{"formula": "low-density amorphous structure of InGaZnO4 at 5.53 grams per cubic centimetre", "case": "O atom (neighbours Zn at 1.87 Å (which has 4 O), In at 2.03 Å (4 O), In at 2.08 Å (5 O)), defect-free, melt-quenched sample 6", "xc": "r²SCAN", "remark": "not checked against measurements; a learned potential made the glass", "initial-state chemical shift of the O 1s binding energy from its mean in the defect-free film [eV]": 0.08}
{"formula": "amorphous indium gallium zinc oxide with an atomic ratio of In:Ga:Zn = 2:3:1", "case": "O atom (bonded to 1 In and 2 Ga; 2.95 Å from the defect) at an O vacancy holding one H (charge -1; as H on metal; the missing O was bonded to 1 In, 2 Ga and 1 Zn; nearest metals Zn at 1.5 Å, Ga at 1.8 Å, Ga at 2.1 Å, Zn at 2.6 Å and In at 3.6 Å)", "xc": "r²SCAN", "remark": "not checked against measurements; a learned potential made the glass; metals trap two of the electrons, and in HSE06 such forms are almost never as stable as charge +1; without the cell's charged background, about 0.2 eV higher per unit of positive charge; with the core hole its sign may differ", "initial-state chemical shift of the O 1s binding energy from its mean in the defect-free film [eV]": -0.06, "O 1s binding energy shift without final-state effects, relative to the same atom in the absence of the defect [eV]": -0.02}
{"formula": "amorphous indium gallium zinc oxide with an atomic ratio of In:Ga:Zn = 2:1:3", "case": "O atom (bonded to 3 In and 1 Zn; 2.89 Å from the defect) at an O vacancy holding two H (charge 0; as two H on metals; the missing O was bonded to 1 In and 2 Zn; nearest metals Zn at 2.2 Å, In at 2.2 Å, Zn at 2.4 Å, In at 2.9 Å and Zn at 3.2 Å)", "xc": "r²SCAN", "remark": "not checked against measurements; a learned potential made the glass; with the core hole its sign may differ", "initial-state chemical shift of the O 1s binding energy from its mean in the defect-free film [eV]": 0.06, "O 1s binding energy shift without final-state effects, relative to the same atom in the absence of the defect [eV]": 0.12}